## hexagonal Nb3AsTe3 in P63/m, hexagonal
PBEsol+SOC results
electron phonon coupling lambda: 0.22
three lowest branches share of lambda: 11 %
superconducting temperature: 0.00 K
superconducting temperature anisotropic: 0.00 K
Sommerfeld coefficient with phonon enhancement: 6.0 mJ/(K² mol of formula units)
states of both spins at Fermi level: 0.30 per eV per atom

## Zr5CN4 in R-3m
r²SCAN results
plasma energy: 7.1 eV
root mean square Fermi speed: 0.90 ×10⁶ m/s
states of both spins at Fermi level: 0.30 per eV per atom
electron phonon coupling lambda: 0.72
transport electron phonon coupling: 0.90
phonon energy below which half of the transport coupling lies: 26 meV

## orthorhombic Y2Se2S in Cmcm, orthorhombic, 600 K
r²SCAN results
lattice thermal conductivity: 1.3 W/(m K)
isotopically pure lattice thermal conductivity: 1.3 W/(m K)
lattice thermal conductivity in 100 nm grains: 1.1 W/(m K)
lattice thermal diffusivity: 0.79 mm²/s
isochoric heat capacity: 1.65 MJ/(m³ K)
heat capacity weighted anharmonic linewidth percent of frequency: 4.6

## tetragonal HfTi2Pt4Sb4 in I-42m, tetragonal, 300 K
r²SCAN results
median free path (heat carriers): 120 nm
median speed (heat carriers): 2.1 km/s
median lifetime (heat carriers): 48 ps